First-principles data

With HSE06, we obtain for C_i in wurtzite aluminum nitride (charge 0, spin 1, about Cs symmetry, nucleus: Al with 4 N at 1.81 to 1.87 Å, 2.81 Å from the atom with the most spin) (remark: the ground state is unsure; the isotropic part lacks core polarization) an aluminum-27 A-tensor principal value closest to zero of 35.6 MHz, an intermediate-magnitude principal value of the ²⁷Al hyperfine tensor of 36.9 MHz and an aluminum-27 A-tensor principal value with the largest magnitude of 48.0 MHz.

Calculations on SiMe3(OMe) adsorbed on W(110), with half a layer of O in threefold hollows (2×1) (non-dissociative adsorption, θ = 0.88 nm⁻²) with vdW-DF2 (remark: not checked against measurements; at best metastable, as a reacted form is lower in r2SCAN+rVV10) yield an energy of adsorption, negative when adsorption is favorable of -0.59 eV.

Calculations on a Ga atom (bonded to 5 O; 3.38 Å from the defect) at an O vacancy holding one H (charge +1; as H on metal; the missing O was bonded to 1 In, 1 Ga and 1 Zn; nearest metals Ga at 1.7 Å, Zn at 2.1 Å, In at 2.3 Å, Zn at 2.8 Å and Zn at 3.0 Å) in non-crystalline InGaZnO4 with HSE06 on r²SCAN geometries (remark: such values missed their lab check; a learned potential made the glass) yield a ⁷¹Ga C_Q of 19.5 MHz.

Calculations on the gas-phase protolysis MoO2I2 + N2H4 → MoO2(NH2NH)I + HI with transition-state theory with Eckart tunneling on PBE0-D3(BJ)//ωB97X-D3(BJ) (remark: the same calculation in ωB97M-V missed its lab check on rates) yield a log10(k∞/cm³ molecule⁻¹ s⁻¹) at 100 °C of -14.3, a log10(k∞/cm³ molecule⁻¹ s⁻¹) at 200 °C of -14.5, a log10(k∞/cm³ molecule⁻¹ s⁻¹) at 300 °C of -14.6 and a log10(k∞/cm³ molecule⁻¹ s⁻¹) at 400 °C of -14.7.